[DFT-HSE06] Ti3GeO8 (C222): calculated VBM–CBM gap = 3.96 eV
[DFT-PBEsol] Ti3Zn3O (Fd-3m), (331) surface plane: surface energy = 2.03 J/m^2